At the DFT-PBE level, silicon substituting for gallium in ordered In₁.₅Ga₀.₅O₃ in R3, rhombohedral (site fraction 1/4) shows a calculated widest gap near the Fermi level of 1.000 eV and a calculated gap between filled and empty levels of 0.000 eV.
According to r²SCANh+D4, oxygen substituting for sulfur (site 4 of 4) in aktashite (Cu₆Hg₃As₄S₁₂) (site fraction 1/12) has a calculated widest gap near the Fermi level of 1.094 eV and a calculated gap between filled and empty levels of 1.094 eV.
According to LAK, a neutral O vacancy (site 8 of 8) in ZrTi3O8 in Pm (24-atom cell) has a calculated widest gap near the Fermi level of 3.106 eV and a calculated gap between filled and empty levels of 0.578 eV.
According to HSE06@PBE, InGaAl₂O₆ in R3, rhombohedral has a calculated widest gap near the Fermi level of 4.770 eV and a calculated gap between filled and empty levels of 4.770 eV.